Task: estimate the HSE result for the (112̄0) facet of ordered Ag₃In₀.₅Al₀.₅ [R3̄, rhombohedral] (11.5 Å slab).
Answer: work function 4.05 eV

Q: What does r²SCAN+rVV10 give for the (100) surface of Ta2AlO6 [P42/mnm] (4.6 Å film)?
A: The work function is 3.91 eV.

Task: estimate the GGA-PBEsol result for the (100) facet of RhMnSrGe₂ [I4̄m2, tetragonal] (8.2 Å slab).
Answer: work function 3.70 eV

Task: estimate the r²SCAN result for a (100)-cut slab of AgPd₈ (approx. thickness: 8 Å, orientation: {110} (parent cubic basis)).
Answer: work function 4.61 eV

Q: What does HSE give for the (001) facet of CoHf₃Ge₂ [Pnma, orthorhombic] (15.4 Å slab)?
A: The work function is 4.26 eV.

Task: estimate the vdW-DF3-opt2 result for the (001) surface of Sr2LaF8 [Immm] (18.2 Å film).
Answer: work function 6.53 eV

Task: estimate the HISS result for the (110) surface of Ir4Co5 [I4/mmm] (11.0 Å film) (remark: doubtful: the run may have ended in a false, metastable or unconverged electronic or spin state).
Answer: work function 4.48 eV

Task: estimate the HSE result for the (010) facet of NiZrGe [Pnma, orthorhombic] (7.7 Å slab).
Answer: work function 4.28 eV

Task: estimate the r²SCAN result for the (010) facet of CuAgGeSe₃ [Cc, monoclinic] (6.0 Å slab).
Answer: work function 5.40 eV

Q: What does GGA-PBEsol give for the (101) surface of MoNi4 [I4/m] (8.9 Å film)?
A: The work function is 4.85 eV.

Q: What does vdW-DF2 give for the (110) surface of HfZrCoNi [Amm2] (7.6 Å film)?
A: The work function is 3.70 eV.

Task: estimate the r²SCAN result for the (110) facet of ZnCoMn₂ [F4̄3m, cubic] (4.0 Å slab).
Answer: work function 4.12 eV

Q: What does r²SCAN+SOC give for the (110) facet of BiLa₂Te [I4₁/amd, tetragonal] (9.2 Å slab)?
A: The work function is 3.05 eV.

Task: estimate the HSE result for the (100) facet of Bi₂In₃Sr₂ [C2/m, monoclinic] (11.2 Å slab).
Answer: work function 3.64 eV

Task: estimate the HSE result for the (100) surface of Au5Cu2 [C2/c] (12.6 Å film).
Answer: work function 4.67 eV

Task: estimate the r²SCAN+rVV10 result for the (100) facet of FeScC₂ [P4/nmm, tetragonal] (8.3 Å slab).
Answer: work function 3.70 eV